DFT results

| Formula | Space group | Theory | Remark | Highest-frequency Γ mode without LO–TO splitting [cm-1] |
|---|---|---|---|---|
| Ca3Ti5O12 | R-3c | r²SCAN+U | without LO-TO splitting | 839 |
| CuZn2AlTe4 | I-4 | r2SCAN | without LO-TO splitting | 313 |